Simulation summary

When YScGe (I4/mmm) is calculated with PBEsol, the volume per atom is 23 Å3/atom.
When scheelite-type strontium tungsten oxide is calculated with optB88-vdW (remark: doubtful), the CBM effective mass is 2.98 m_e.
When In2Ga4P5As (Cm) is calculated with revPBE, the hole effective mass (harmonic mean over directions) is 0.225 m_e.
When Sn2ZnSeTe2 (P-3m1) is calculated with PBE, the calculated band gap is 0.0 eV.
We ran PBE+D3(BJ) on Nb2Mo2SSe7 (P3m1) (-1% biaxial strain in the (0001) plane) and found that its lattice parameter a is 3.302 angstrom, its cell parameter along the c axis is 25.16 angstrom, its ρ is 6.730 g cm⁻³, its mean nearest-neighbor separation is 2.532 angstrom, its shortest bond length from Mo to its first coordination sphere is 2.531 angstrom and its distance from molybdenum to the furthest atom in its first coordination sphere is 2.532 angstrom.
We ran PBE on TaWCN (Cm) and found that its mean bond length between the W site and its 6 nearest neighbours is 2.222 angstrom.
When lead zirconate titanate 50/50 (P4/mmm) (started as P4/mmm) is calculated with AM05, the hole effective mass (harmonic mean over directions) is 0.440 m_e.
When WMoSe4 (P-6m2) (-2.4% biaxial strain in the (0001) plane) is calculated with rev-vdW-DF2, the relative change in the (0001) interplanar spacing is 1.168 %.
We ran EAM (force field) on MoNi3 (Pmmn) (+1.5% shear strain between [010] and [001]) (remark: doubtful: it relaxed to a cell whose proportions differ from the given one's by over 8%) and found that its E_strained − E_unstrained is -1.752 meV per atom and its shearing stress (τ) is -2.647 GPa.
We ran PBEsol on Sn5SeTe4 (I4/mmm) and found that its minimum optical phonon frequency ω_min at the Γ point (imaginary modes negative) is -47.19 1/cm.
We ran MACE-MPA-0 (machine-learned potential) on MgCdTe2 (P-4m2) and found that its E_f is -0.7 eV/atom.
When TaTiO4 (Cmmm) (on the lattice of TaNbO4) is calculated with PBE, the mean nearest-neighbor separation is 2.035 angstrom and the mean bond length between the Ti site and its 6 nearest neighbours is 2.055 angstrom.